Computed values

formula, theory, remark, result
the reaction HF* → F* + H* on Ir(211), rev-vdW-DF2, -, breaking F-H bond distance at the TS 1.25 angstrom; magnitude of the imaginary frequency at the transition state in the rigid-slab approximation 1001 cm-1; total net Bader charge of the adsorbed species in the TS geometry -0.26 e; ZPE difference between transition state and initial state -0.14 eV
reaction of adsorbed HF with adsorbed O to form adsorbed OH and adsorbed F on rhodium (111), rev-vdW-DF2, -, breaking F-H bond distance at the TS 1.19 angstrom; TS H···O distance (bond formation) 1.21 angstrom; magnitude of the imaginary frequency at the transition state in the rigid-slab approximation 682 cm-1; total net Bader charge of the adsorbed species in the TS geometry -0.94 e; ZPE difference between transition state and initial state -0.05 eV
"HF* → F* + H* on the Si-terminated (011) facet of RhSi (MnP structure type, axes b < a < c)", rev-vdW-DF2, -, breaking F-H bond distance at the TS 1.08 angstrom; magnitude of the imaginary frequency at the transition state in the rigid-slab approximation 362 cm-1; total net Bader charge of the adsorbed species in the TS geometry -0.25 e; ZPE difference between transition state and initial state -0.08 eV
reaction of adsorbed HF with adsorbed O to give adsorbed OH and adsorbed F on the Si-terminated (112) surface of tetragonal WSi2, rev-vdW-DF2, the saddle is mainly another motion than the bond's breaking, breaking F-H bond distance at the TS 0.96 angstrom; TS H···O distance (bond formation) 1.62 angstrom; magnitude of the imaginary frequency at the transition state in the rigid-slab approximation 26 cm-1; total net Bader charge of the adsorbed species in the TS geometry -1.67 e; ZPE difference between transition state and initial state 0.03 eV